Q: What does HSE06 on r²SCAN geometries give for a Ga atom (neighbours O at 1.79, 1.80 and 1.84 Å; nearest metal Zn at 2.85 Å; 1.9 Å from the defect) at an O vacancy (charge +1; the missing O was bonded to 2 In and 1 Ga; nearest metals In at 1.6 Å, Ga at 1.9 Å, Zn at 2.5 Å, In at 2.8 Å and Ga at 3.0 Å) in amorphous InGaZnO4 of low density (4.75 g/cm³) (remark: a learned potential made the glass; this form is never the stable one in HSE06)?
A: The s-orbital spin population in the atom's PAW sphere is 0.022 electrons, the np↑ − np↓ within the atomic PAW sphere is 0.058 electrons and the d spin density integrated over the atom's PAW sphere is 0.017 electrons.